Calculated properties

Task: estimate the AM05 result for BiSbOS2 (Cmc21) (remark: doubtful: it includes the strain energy of another functional's geometry).
Answer: energy of mixing from Bi2OS2 and Sb2OS2 in the Cmc21 structure 9.053 meV/atom